First-principles data

crystal & system & theory & remark & peak cross-section of the O K-edge absorption (1st of 3 peaks) [Mb] & peak cross-section of the O K-edge absorption (2nd of 3 peaks) [Mb] & peak cross-section of the O K-edge absorption (3rd of 3 peaks) [Mb] \\
\hline
amorphous oxide of In and Ga in the atomic ratio 1:5 & O atom (neighbours Ga at 1.87 Å (which has 5 O), Ga at 1.88 Å (4 O), Ga at 1.96 Å (4 O); 2.87 Å from the defect) at an O vacancy (charge +2; the missing O was bonded to 2 In and 2 Ga; nearest metals Ga at 2.0 Å, In at 2.4 Å, In at 3.0 Å, Ga at 3.1 Å and In at 3.3 Å), 1 eV line broadening, absolute energy scale set by the measured peak of ZnO & r²SCAN with a full core hole & not checked against measurements; a learned potential made the glass; includes a lasting rearrangement of the glass & 0.94 & 0.90 & 1.10 \\